First-principles data

Q: What does GAM give for the MnPd10 (0 0 1) surface (space group C2/m) (11.8 Å thick film)?
A: The magnetization M is 0.64 Bohr magnetons per atom.